DFT results

Formula & Space group & Case & Theory & Remark & Result \\
\hline
amorphous GaZnO_x (Ga/Zn = 5/1) & - & O atom (bonded to 1 Ga and 2 Zn; 3.15 Å from the defect) at an O vacancy holding two H (charge 0; as two H on metals; the missing O was bonded to 3 Ga; nearest metals Ga at 1.6 Å, Ga at 2.0 Å, Ga at 2.1 Å, Ga at 3.5 Å and Ga at 3.5 Å) & r2SCAN & such values missed their lab check; a learned potential made the glass & C_Q (e²qQ/h) of ¹⁷O 5.15 MHz; EFG tensor asymmetry 0.67 \\
3R-type bilayer BN with stacking sequence Ab-Bc & - & biaxial strain of +2%, stacking sequence read from the bottom up, capital letters denote anions & rev-vdW-DF2 & not checked against measurements & ΔV (top vacuum − bottom vacuum) 147.5 mV; in-plane rigid-layer mode frequency 35.8 cm-1; wavenumber of the rigid-layer breathing mode 85.5 cm-1; change in average atomic-site electrostatic potential from the bottom layer to the top layer 143.0 mV \\
InGaZnO₄ (amorphous, bare surface) & - & C atom (bonded to 3 H and N; one of 8 alike) of intact adsorbed Hf(NMe2)4, surface coverage 0.86 nm⁻² & PBEsol ΔSCF on r2SCAN+rVV10 geometries & not checked against measurements; one small patch, and a learned potential made the glass; partly dissociated, with a bond stretched by over 18% & C 1s BE shift from C attached to 3 H and one N in TDMAHf vapor 0.48 eV \\
amorphous In-Ga-Zn-O (In:Ga:Zn = 2:1:2) & - & O atom (bonded to 3 In; 3.78 Å from the defect) at interstitial H (charge +1; as a hydroxyl; nearest metals In at 2.6 Å, In at 2.7 Å, Zn at 2.7 Å, Zn at 2.8 Å and Zn at 3.0 Å) & r2SCAN & such values missed their lab check; a learned potential made the glass & C_Q (e²qQ/h) of ¹⁷O 5.71 MHz; EFG tensor asymmetry 0.10 \\
amorphous In-Ga-Zn oxide (In:Ga:Zn = 1:3:6) & - & Zn atom (bonded to 4 O; 2.23 Å from the defect) at an O vacancy (charge +2; the missing O was bonded to 2 In, 1 Ga and 1 Zn; nearest metals In at 2.0 Å, Zn at 2.2 Å, Ga at 2.3 Å, In at 2.7 Å and Zn at 3.3 Å) & LAK on r2SCAN geometries & such values missed their lab check; a learned potential made the glass; includes a lasting rearrangement of the glass & C_Q (e²qQ/h) of ⁶⁷Zn 24.0 MHz \\
Mo1 Si2 & I4/mmm & substitutional Zn impurity at the Mo site, Δμi ≤ 0 and vacancy E_f ≥ 0 as the only bounds on the rich limits, no limits from other compounds & r2SCAN & not checked against measurements; may not be converged with the cell's size & E_sol(Zn), Mo-rich, μ_Zn = E_bulk(Zn) 4.15 eV; E_sol(Zn), Si-rich, μ_Zn = E_bulk(Zn) 2.74 eV \\
Si(100)-p(2×2) (clean, buckled dimers) & - & B atom (bonded to 3 Cl, and to Si of the surface) of intact adsorbed BCl3, surface coverage 0.85 nm⁻² & r2SCAN ΔSCF on r2SCAN+rVV10 geometries & not checked against measurements; at best metastable, as a reacted form is lower & ΔBE(B 1s) vs. gas-phase BCl₃ (reference B bonded to 3 Cl) -4.45 eV; initial-state B 1s chemical shift referenced to B bonded to 3 Cl atoms in the free BCl₃ molecule -1.89 eV; final-state term of ΔBE(B 1s) vs. gas-phase BCl₃ (reference B bonded to 3 Cl) -2.56 eV \\
monoclinic HfO2 & P21/c & C on O's site next to interstitial Li, in its lowest form at each charge & r2SCAN & not checked against measurements & minimum principal component of the elastic dipole tensor, charge state +1, Fermi level at the valence band maximum (positive for expansion) 0.7 eV; median eigenvalue of Pij for q = +1 and EF = Ev (positive = lattice expansion) 13.4 eV; most positive principal value of the elastic dipole tensor for charge state +1, Fermi level pinned at the VBM (positive for an expansive defect) 21.1 eV \\
CH₃F on the (111) surface of molybdenum & - & - & r2SCAN+rVV10//rev-vdW-DF2 & the same calculation in rev-vdW-DF2 missed its lab check on binding energies & adsorption free energy in the harmonic approximation at 200 °C and 10 Pa 0.50 eV; adsorption free energy in the harmonic approximation at 300 °C and 10 Pa 0.70 eV; adsorption free energy in the harmonic approximation at 400 °C and 10 Pa 0.89 eV \\
gas-phase MoOCl₃···AlH₃ adduct formed prior to ligand exchange to MoH(O)Cl₂ and AlH₂Cl & - & doublet state & ωB97M-V//ωB97X-D3(BJ) & not checked against measurements & enthalpy at 298 K with respect to the infinitely separated reactants -116.8 kJ mol⁻¹ \\
gaseous HtBu-amd & - & name: N,N'-di-tert-butylacetamidine & binary-encounter-Bethe (BEB) theory on Hartree-Fock orbitals with an ωB97M-V threshold & not checked against measurements & electron-impact total ionization cross section (TICS) at 50 eV 27.8 Å²; electron-impact total ionization cross section (TICS) at 70 eV 29.8 Å²; electron-impact total ionization cross section (TICS) at 100 eV 29.2 Å²; electron-impact total ionization cross section (TICS) at 200 eV 23.3 Å²; electron-impact total ionization cross section (TICS) at 500 eV 13.7 Å²; electron-impact total ionization cross section (TICS) at 1000 eV 8.31 Å² \\
CH3CH2OH adsorbed on Ru(0001) precovered with 1.9 (Cp) per nm² & - & 1.59 nm² cell & rev-vdW-DF2 & - & d_min(O–Ru), adsorbate O to surface Ru 2.36 Å; maximum C-H bond length within the adsorbate 1.11 Å; C–C bond length in the adsorbate 1.51 Å; carbon–oxygen bond length in the adsorbate 1.45 Å; oxygen–hydrogen bond length in the adsorbate 0.99 Å \\
Al substituting for Hf at the 180° domain wall on (010) in ferroelectric orthorhombic (Pca2_1) Hf₀.₅Zr₀.₅O₂ & - & with the tetragonal pattern kept and the polar layers in register, cations ordered in planes that alternate along c, at +1% biaxial strain across the polar axis, charge -1, defect at (0, 0, 0) of the non-polar parent's cell, one defect per 53 Å² of wall, wall moving with oxygen staying in its cation tetrahedron & r2SCAN+rVV10 & not checked against measurements & pristine-wall migration barrier for the same area of wall 0.187 eV \\
β-Si₃N₄(0001) surface with 6.0 NH₂ and 6.0 NH groups per nm² & - & In atom (bonded to 3 Cl, and to N of the surface) of intact adsorbed InCl3, surface coverage 0.67 nm⁻² & PBEsol ΔSCF on r2SCAN+rVV10 geometries & not checked against measurements & ΔBE(In 3d5/2) vs. gas-phase InCl₃ (reference In bonded to 3 Cl) -3.57 eV \\
the gas-phase dissociation Sn(iPr)(NMe2)3⁻ → Sn(NMe2)3⁻ + iPr & - & - & ωB97M-V//ωB97X-D3(BJ) & not checked against measurements & reaction energy for dissociation at 0 K 0.12 eV \\
α-cristobalite SiO₂(101) with single silanols (one OH per surface Si) at 4.9 per nm² & - & reaction O-H* + InMe3 → O-InMe2* + CH4 (first ligand exchange), lateral cell area of 1.63 nm² & RPBE//r2SCAN+rVV10 & r2SCAN+rVV10 missed its lab check on barriers & activation energy with respect to the adsorbed reactant 0.65 eV; relative energy of the transition state (zero = separated reactants) 0.69 eV; backward barrier from the adsorbed products 1.74 eV; max(Ej − Ei) over all states i and later states j of the reaction path, including the desorbed state 0.69 eV \\
gaseous GeClI & - & name: chloroiodogermylene & ωB97M-V//ωB97X-D3(BJ) & - & I(5p) character of the hole left by vertical ionisation 68 %; Ge(4s) character of the hole left by vertical ionisation 11 %; Ge(4p) character of the hole left by vertical ionisation 10 %; Cl(3p) character of the hole left by vertical ionisation 9 %; RMS radius of the orbital vacated by vertical ionization 2.1 Å \\
gas-phase reaction PbEt4 → PbEt3 + Et & - & - & ωB97M(2)//PBE0-D3(BJ) & - & ΔH_diss(298 K) of the bond 223.9 kJ mol⁻¹ \\
β-Ga2O3 & C2/m & vanadium (V, which isn't a vacancy) on Ga's site, on the 4i site with 6 O neighbours at a mean 2.00 Å, in the growth that favours it most, with chemical potentials relative to the elements of -2.14 eV for V and -0.69 eV for Ga & r2SCAN with HSE06 band edges & not checked against measurements & formation energy at the VBM for charge state +2 -4.06 eV; formation energy at the VBM for charge state +1 -2.63 eV; formation energy at the VBM for charge state 0 0.08 eV; formation energy at the VBM for charge state -1 4.75 eV; midgap formation energy -0.53 eV \\
Si-C bond breaking by OH⁻ in the water-solvated Si(OH)₂F-CH₃ cluster model of a low-permittivity organosilicate & - & 3 additional explicit H₂O, etchant at 1 mol L⁻¹, associative reaction path & ωB97M-V/SMD//B3LYP-D4 & this method missed its lab check & gas-phase electronic component of the free-energy barrier at 25 °C 142.8 kJ mol⁻¹; continuum solvation contribution to the Gibbs energy of activation at 25 °C -3.2 kJ mol⁻¹; ΔZPE term of the free-energy barrier ΔG‡ at 25 °C -8.9 kJ mol⁻¹; thermal enthalpy correction to ΔG‡ (excluding ZPE) at 25 °C -1.9 kJ mol⁻¹; contribution of the entropy of activation to ΔG‡ at 25 °C (−TΔS‡) 6.4 kJ mol⁻¹ \\
gaseous ZrCl2(NHMe) & - & name: dichloro(methylamido)zirconium & ωB97M-V//ωB97X-D3(BJ) & not checked against measurements & EA_adiab 0.87 eV \\
Mg-for-Si substitution in the Ru(0001)/a-SiO₂/Ru(0001) stack (excess O: 1.1 nm⁻²) & - & interface 1, 2.8 Å from the electrode's outermost plane, site with 4 O neighbours, 10.5×10¹³ per cm² & HSE06 & one site in one model; another form of the defect shifts it differently; run without spin; only its sign was checked against measurements & electron Schottky barrier shift (positive if the effective work function rises) 1.35 eV \\
all-amorphous SiO₂-on-InGaZnO₄ stack & - & O atom (bonded to 2 Ga at 1.81 to 1.82 Å with an angle of 112°; 1.8 Å from the defect's centre; 3.9 Å into the amorphous InGaZnO4 from the interface) at a Ga vacancy with added H (charge +1; spin moment 1 μB; 2.8 Å into the amorphous InGaZnO4 from the interface) in a stack & PBEsol ΔSCF on HSE06 geometries & atoms' shifts narrowly missed their lab check; one small model of the interface; includes a wider rearrangement of the stack & O 1s core-level shift in the initial-state approximation, relative to the average for atoms inside the amorphous InGaZnO₄ in the absence of the defect -0.49 eV; final-state relaxation component of the oxygen 1s photoemission shift from the average line inside the amorphous InGaZnO₄ before the defect is introduced 0.18 eV \\
aqueous conversion of [Sr(NH3)(H2O)8]²⁺ (tricapped trigonal prismatic, singlet) to [Sr(NH3)(H2O)7]²⁺ (square antiprismatic, singlet) & - & stoichiometry completed with H₂O(l) & ωB97M-V/SMD//B3LYP-D4 with no outer waters & not checked against measurements & standard Gibbs free energy change at 25 °C -8.1 kJ mol⁻¹ \\